- K4OI2 [No. 139], under biaxial strain of -2% in the (100) plane: PBE (remark: doubtful: the differences between the cells may be largely numerical noise or rounding) hole mass (harmonic mean over directions) 1.658 m_e
- Sc4InN5 [C2/m]: PBE hole mass (harmonic mean over directions) 0.509 m_e
- ScTeCl, sheet, -2% uniaxial strain along a shortest lattice vector: PBEsol hole mass (harmonic mean over directions) 1.396 m_e, energy relative to the unstrained cell 0.692 meV/atom, uniaxial stress, positive in tension -0.236 N/m
- InScYN3 [No. 44]: LDA (remark: doubtful) hole mass (harmonic mean over directions) 0.649 m_e
- CaAl2TiO6 [P4/mmm]: PBEsol hole mass (harmonic mean over directions) 0.605 m_e
- Zr3PbBa2O9 [No. 123]: LDA (remark: doubtful) hole mass (harmonic mean over directions) 1.652 m_e
- ordered Sc0.5In0.125Al0.375N [No. 12], +1% uniaxial deformation along [100]: PBEsol hole mass (harmonic mean over directions) 0.441 m_e
- GeBiSb3Te7 [No. 156], under biaxial strain of -1.2% in the (0001) plane: rev-vdW-DF2 (remark: doubtful: the gap is so narrow that the bands may be inverted) hole mass (harmonic mean over directions) 0.046 m_e